{"compound": "NbMo₃S₈", "system": "neutral vacancy on the molybdenum sublattice (site 3 of 3) in a sheet, supercell size: 36 atoms", "method": "DFT (r2SCAN)", "distance between the outermost atomic planes [Å]": 3.167, "mean radial shift ⟨Δr⟩ of the defect's first neighbours (negative if inward) [Å]": 0.084, "maximum atomic displacement in the host lattice [Å]": 0.132}
{"compound": "Zr3Se4Te2", "system": "S substituting for Te in a sheet, 25% S", "method": "hybrid DFT (HSE06)", "distance between the outermost atomic planes [Å]": 3.740, "average distance from the impurity site to the 3 nearest atoms [Å]": 2.559, "ΔA_atom/A_atom [%]": -1.377}
{"compound": "LuHCl", "system": "neutral vacancy on the chlorine sublattice in a sheet, supercell size: 24 atoms", "method": "DFT (r2SCAN)", "distance between the outermost atomic planes [Å]": 5.982, "mean radial shift ⟨Δr⟩ of the defect's first neighbours (negative if inward) [Å]": -0.015, "maximum atomic displacement in the host lattice [Å]": 0.076}
{"compound": "Zr₂TaSe₆", "system": "neutral vacancy on the tantalum sublattice in a sheet, supercell size: 36 atoms", "method": "DFT (r2SCAN)", "distance between the outermost atomic planes [Å]": 3.255, "mean radial shift ⟨Δr⟩ of the defect's first neighbours (negative if inward) [Å]": 0.148, "maximum atomic displacement in the host lattice [Å]": 0.164}
{"compound": "PdSeO₃", "system": "neutral antisite palladium on the selenium sublattice in a sheet, supercell size: 40 atoms", "method": "DFT (r2SCAN)", "distance between the outermost atomic planes [Å]": 4.425, "mean radial shift ⟨Δr⟩ of the defect's first neighbours (negative if inward) [Å]": 0.229, "maximum atomic displacement in the host lattice [Å]": 0.574}
{"compound": "SnBiSbTe₄", "system": "neutral antisite tellurium on the antimony sublattice in a sheet, supercell size: 28 atoms", "method": "DFT (r2SCAN)", "distance between the outermost atomic planes [Å]": 11.29, "mean radial shift ⟨Δr⟩ of the defect's first neighbours (negative if inward) [Å]": 0.139, "maximum atomic displacement in the host lattice [Å]": 0.468}
{"compound": "Mg₂MnI₆", "system": "neutral vacancy on the manganese sublattice in a sheet, supercell size: 36 atoms", "method": "DFT (r2SCAN)", "distance between the outermost atomic planes [Å]": 3.413, "mean radial shift ⟨Δr⟩ of the defect's first neighbours (negative if inward) [Å]": 0.106, "maximum atomic displacement in the host lattice [Å]": 0.126}
{"compound": "Sn₃S₂Se₄", "system": "neutral vacancy on the tin sublattice (next to 1 S and 5 Se) in a sheet, supercell size: 27 atoms", "method": "DFT (PBEsol)", "distance between the outermost atomic planes [Å]": 3.496, "mean radial shift ⟨Δr⟩ of the defect's first neighbours (negative if inward) [Å]": -0.416, "maximum atomic displacement in the host lattice [Å]": 2.290}